{"formula": "a free-standing (001) film of 3 cation layers cut from anatase (I41/amd) TiO2", "case": "bare", "xc": "one-shot HSE06 on r²SCAN+rVV10 orbitals and geometries", "remark": "not checked against measurements", "surface energy σ (mean of both faces) [J m⁻²]": 1.08}
{"formula": "Pd at the coincidence interface of Cu(111) with β-Si3N4(0001)", "case": "one solute atom per 0.50 nm², matched at 9:1 surface cells, rotated by 0°, Si3N4 strained by -0.3% and -0.3%", "xc": "DFT-r2SCAN", "remark": "not checked against measurements; an idealized interface, with no sites tried inside the Si3N4; the conductor would break within itself first; the fracture surfaces are metastable; includes a transfer of charge that parted faces wouldn't have", "E_seg,FS (solute, bulk Cu substitutional site to Si3N4 fracture surface, negative if bound) [eV]": 0.42}
{"formula": "cyclo[C(C(C)(CH2))CHCHC(CH2)CHCH]_ad → cyclo[C(C(C)(CH))CHCHC(CH2)CHCH]_ad + H_ad on the (0001) surface of Ru", "xc": "r²SCAN+rVV10//rev-vdW-DF2", "remark": "the same calculation in rev-vdW-DF2 missed its lab check", "reaction barrier measured from the adsorbed reactant [eV]": 0.68}
{"formula": "isolated Ir atom on suspended defect-free single-layer 2H-MoS2, strained 2% biaxially in tension", "case": "at the relaxed adatom position", "xc": "r²SCAN+rVV10", "remark": "this method missed its lab check", "vertical distance from the sheet midplane [Å]": 2.62}
{"formula": "Sc in place of Al paired with Sc in place of Al at the 180° domain wall on (21-30) in wurtzite AlN", "case": "an IDB* with a kink every 2½ cells, whose step moves those kinks, charge 0, defect at (0.333, 0.667, 0) and (-0.667, -0.333, 0) of the non-polar parent's cell, one defect per 123 Å² of wall", "xc": "r²SCAN+rVV10", "remark": "not checked against measurements", "maximum cumulative energy rise as the domain wall passes the defect, easier direction [eV]": 1.598, "overall barrier to wall passage through the defect, higher-barrier direction [eV]": 1.614, "barrier to domain-wall motion in the defect-free reference, same wall area [eV]": 1.518}
{"formula": "carbon-bridged OSG (SiCOH) with bridging CH2:O = 1:3 (model Si32C16O48H32)", "case": "reaction Si-C + HF → Si-F + H-C of one molecule with one Si-C bond, mean value for 3 representative bonds", "xc": "PBE0-D3(BJ) on r²SCAN+rVV10 geometries", "remark": "the same calculation in r2SCAN+rVV10 missed its lab check on reaction energies; the glass is a bond-switching model", "ΔE_rxn (vs. free molecule + empty glass, negative = favourable) [eV]": -0.56}
{"formula": "gas-phase DEA reaction e⁻ + AgI → Ag⁻ + I", "xc": "CCSD(T)//ωB97X-D3(BJ)", "remark": "not checked against measurements; includes a large, rough spin-orbit shift", "0 K thermochemical limit for the reaction [eV]": 1.07}
{"formula": "surface reaction RhCl(CO)(a) → RhCl(a) + CO(a) on Si-terminated MnP-structured RhSi(011) (axes b < a < c)", "xc": "rev-vdW-DF2", "remark": "this method puts whole depositions too far uphill", "energy of reaction with all species adsorbed separately [eV]": 0.61}
{"formula": "gaseous Mg(OMe)⁻", "case": "singlet, anion of: methoxomagnesium", "xc": "ωB97X-D3(BJ)", "zero-point vibrational energy [eV]": 1.077, "lowest harmonic vibrational frequency [1/cm]": 46, "maximum harmonic wavenumber ν̃_max [1/cm]": 2911}
{"formula": "Hf2Si2O5N2 (amorphous)", "case": "reaction Si-N + H2O → Si-OH + H-N of one molecule with one Si-N bond, mean value for 3 representative bonds", "xc": "rev-vdW-DF2 on r²SCAN+rVV10 geometries", "remark": "the same calculation in r2SCAN+rVV10 missed its lab check on reaction energies; a learned potential made the glass; the search is unsure in glasses with a metal; many such bonds gave no path; at some sites the attacked bond doesn't fully break", "ΔE_rxn (vs. free molecule + empty glass, negative = favourable) [eV]": 0.44}
{"formula": "amorphous indium gallium zinc oxide with an atomic ratio of In:Ga:Zn = 4:2:3", "case": "O atom (neighbours Zn at 1.89 Å (which has 4 O), Zn at 1.96 Å (4 O), In at 2.19 Å (6 O), In at 2.39 Å (6 O); 2.31 Å from the defect) with the most spin in its sphere at interstitial H (charge 0; as H on metal; nearest metals Zn at 1.8 Å, In at 2.0 Å, Zn at 3.1 Å, In at 3.1 Å and Zn at 3.1 Å)", "xc": "DFT-r2SCAN", "remark": "a learned potential made the glass; the structure isn't a minimum in HSE06; this form is never the stable one in HSE06", "s-channel spin population in the atom's projector augmented-wave sphere [electrons]": 0.005, "p component of the local spin magnetization in the PAW sphere [electrons]": 0.204}
{"formula": "Ta(110) with Mg in a quarter of its top layer", "xc": "r²SCAN+rVV10", "remark": "the added element's arrangement is assumed", "mean d-band energy of surface-layer Ta relative to the Fermi energy [eV]": 1.16}
{"formula": "Si32P4O74 model of phosphosilicate glass with one phosphorus atom per eight silicon atoms", "case": "one triplet O2 molecule, lowest-energy site in one cell, centered 3.27 Å from the nearest atom of the pristine glass, shortest O–O contact 3.20 Å", "xc": "PBE0-D3(BJ) on r²SCAN+rVV10 geometries", "remark": "not checked against measurements; the glass is a bond-switching model; the search can miss sites where the gas takes an electron or reacts", "E_sol (vs. free gas, < 0 if bound) [eV]": -0.24}
{"formula": "the aqueous cleavage of the Si-O bond of Si(OH)F2-OSiH3 (a cluster model of SiO2) by OH⁻", "case": "3 further explicit waters, etchant at 1 mol/L, associative path", "xc": "B3LYP-D4/C-PCM", "remark": "this method missed its lab check", "free energy rise between the two structures that determine the ωB97M-V barrier (25 °C) [kJ/mol]": 52.4}
{"formula": "O vacancy with added NH near the interface of Si4O5N2 on Si(001)", "case": "at a depth of 0.3 Å in amorphous Si4O5N2 from interface 1", "xc": "DFT-HSE06", "remark": "one site in one model; not checked against measurements", "NH binding energy (positive = bound) vs. the free radical, charge state 0 before and after [eV]": 5.60, "binding energy (positive if bound) relative to a free NH radical (Fermi level at the VBM of Si) [eV]": 5.60, "binding energy (positive if bound) relative to a free NH radical (Fermi level at mid-gap of Si) [eV]": 5.60, "binding energy (positive if bound) relative to a free NH radical (Fermi level at the CBM of Si) [eV]": 5.60}
{"formula": "zinc-blende GaP", "sg": "F-43m", "case": "As on Ga's site", "xc": "DFT-r2SCAN", "Bader charge of the As atom in charge state +2 [e]": 0.28, "Bader charge of the As atom in charge state +1 [e]": 0.33, "Bader charge of the As atom in charge state 0 [e]": 0.36, "Bader charge of the As atom in charge state -1 [e]": 0.18}
{"formula": "gas-phase reaction SbBr3 + H2O → SbBr2(OH) + HBr", "xc": "transition-state theory on CCSD(T)//PBE0-D3(BJ)", "remark": "not checked against measurements; the saddle lies below the separated products; the barrier from the reactants' complex may be much higher", "common logarithm of the pseudo-unimolecular rate constant in s⁻¹ at 200 °C with the co-reactant at 100 Pa": -3.0, "common logarithm of the pseudo-unimolecular rate constant in s⁻¹ at 300 °C with the co-reactant at 100 Pa": -2.0, "common logarithm of the pseudo-unimolecular rate constant in s⁻¹ at 400 °C with the co-reactant at 100 Pa": -1.2}
{"formula": "amorphous SiO2 surface with OH at an areal density of 4.1 nm⁻²", "case": "O atom (in a molecule with no bond to the surface; bonded to C; one of 2 alike) of intact adsorbed RuCpEt(CO)2, surface concentration Γ = 0.69 nm⁻²", "xc": "PBEsol ΔSCF on r²SCAN+rVV10 geometries", "remark": "its lab check passed, but had no case like this; one small patch, and a learned potential made the glass; the surface is metastable, as it has a lower form", "oxygen 1s ionisation energy referred to the adsorbate-free surface's vacuum level after calibration against a single measured line [eV]": 538.21, "O 1s BE shift from the substrate signal [eV]": 0.05}
{"formula": "amorphous indium gallium zinc oxide with an atomic ratio of In:Ga:Zn = 10:1:1", "case": "H atom (neighbours In at 1.85 Å (which has 4 O), In at 2.01 Å (4 O); nearest O at 2.58 and 2.63 Å) at an O vacancy holding one H (charge +1; as H on metal; the missing O was bonded to 4 In; nearest metals In at 2.2 Å, In at 2.2 Å, In at 2.5 Å, In at 3.1 Å and Zn at 3.4 Å)", "xc": "HSE06 on r²SCAN geometries", "remark": "such values missed their lab check, which had only other elements; a learned potential made the glass", "²H quadrupole coupling constant C_Q [MHz]": 0.053, "EFG asymmetry parameter η": 0.42}
{"formula": "bare AlN(10-10)", "case": "etch step *NH2 + *NH → *N + NH3(g) (NH3 forming from NH2 and a neighbouring NH; once the site has reacted with 3 HCl), 0.93 nm² cell", "xc": "HSE06-D3(BJ)//r²SCAN+rVV10", "remark": "not checked against measurements; the initial surface may have a lower form", "Ea [eV]": 3.27, "activation energy of the reverse reaction, measured from the adsorbed products [eV]": 0.38}
{"formula": "aqueous conversion of [In(N2H5)(OH)(H2O)4]³⁺ (octahedral, singlet, ligand bound by 1 amine N, protonated at amine N) to [In(N2H4)(H2O)5]³⁺ (octahedral, singlet, ligand bound by 1 amine N)", "case": "balanced by liquid water; ligand, in any protonation state: hydrazine", "xc": "r²SCAN-D4/SMD//B3LYP-D4 with no outer waters", "remark": "not checked against measurements", "ΔG° at 25 °C [kJ/mol]": -6.2}
{"formula": "aniline adsorbed on θ-TaN(0001), with a full layer of NH in the places of the next N", "case": "associative (non-dissociative) adsorption at 1.12 nm⁻²", "xc": "r²SCAN+rVV10", "remark": "not checked against measurements; an idealized termination", "adsorption energy E_ads (negative = exothermic) [eV]": -0.62}
{"formula": "4H-SiC", "sg": "P63mc", "case": "Ti on Si's site next to a vacancy of Si, 4H polytype, charge -3, spin 1/2, on the hexagonal site of Si and the quasi-cubic site of Si, about C1 symmetry, nucleus: C with 4 Si at 1.88 to 1.91 Å, 2.91 Å from the atom with the most spin", "xc": "r²SCAN on HSE06 geometries", "remark": "in a test radical the isotropic part was over 25% off the all-electron value", "carbon-13 contact hyperfine coupling [MHz]": 18.1, "axial component b of the carbon-13 hyperfine tensor (A∥ = a + 2b) [MHz]": 5.60}
{"formula": "wurtzite AlN containing 8.33 at.% indium relative to total cations", "case": "(0001) film under +1% biaxial strain, one quasirandom Al44In4N48 supercell, lowest of the unconstrained polarization-reversal paths found, 48 f.u. reversed", "xc": "DFT-r2SCAN", "remark": "not checked against measurements", "activation barrier for ferroelectric switching [meV per formula unit]": 85.4}